Compound  System  Method  Remark  ¹⁷O quadrupole coupling C_Q (eQV_zz/h) [MHz]  EFG asymmetry parameter η
InGaZnO4 quenched into the amorphous state at 270 K ps⁻¹  O atom (of a hydroxyl; neighbours Zn at 2.05 Å (which has 4 O), Ga at 2.06 Å (5 O), In at 2.59 Å (6 O); H at 0.976 Å; 0.98 Å from the defect) at interstitial H (charge +1; as a hydroxyl; nearest metals Ga at 2.4 Å, Zn at 2.5 Å, Zn at 2.6 Å, In at 2.9 Å and Zn at 2.9 Å)  r2SCAN  such values missed their lab check; a learned potential made the glass; includes a lasting rearrangement of the glass  -5.14  0.68